{"formula": "MgCd2HgSe4", "sg": "No. 8", "xc": "DFT (PBEsol)", "hole mass (harmonic mean over directions) [m_e]": 0.169}
{"formula": "MgZnBr4", "sg": "No. 65", "xc": "DFT (r2SCAN)", "hole mass (harmonic mean over directions) [m_e]": 1.352}
{"formula": "Rb2Au2I3Cl3", "sg": "No. 42", "xc": "BLYP+D3", "hole mass (harmonic mean over directions) [m_e]": 0.155}
{"formula": "Ge2ZrSnO6", "sg": "No. 38", "xc": "DFT (PBEsol)", "hole mass (harmonic mean over directions) [m_e]": 1.179}